When Al2CoCu intermetallic (space group P4/mmm) is calculated with r2SCAN meta-GGA, the D(E) averaged from about 0.4 eV below to about 0.4 eV above EF is 0.417 states/eV per atom.
We ran MACE-MPA-0 (machine-learned potential) on As-site Pb (Pb_{As}) in silver orthothioarsenite (Ag3AsS3) (space group R3c) (1 in 4) and found that its energy of substitution is -0.39 eV.
When a (111)-oriented surface of bcc elemental iron (space group Im-3m) (7.3 Å film) is calculated with PW91, the calculated energy band gap is 0.00 eV. In experiments on bulk Fe (Im-3m), the band gap is 0 eV (a metal, no gap).
When C substituting for N in wurtzite InN (space group P63mc) (12.5% C) is calculated with DFT (PBEsol) (remark: doubtful), the net magnetic moment of the simulation cell (spin only) is 0.229 μ_B and the largest single-site spin moment (m_max) is 0.053 μ_B.